- BaSn$_2$Te$_3$ [P$\bar{3}$m1], P3m1 order with 33% unlike pairs: PET-OMAD-S (machine-learned potential) bulk elastic modulus 37 GPa
- Rh2GeAs [Pmc21]: MACE-MPA-0 (machine-learned potential) bulk elastic modulus 155 GPa
- ScRhSn [Pnma]: DFT (PBEsol) bulk elastic modulus 114 GPa
- Na$_2$BeGeP$_2$ [P3m1]: PET-OMAD-S (machine-learned potential) bulk elastic modulus 44 GPa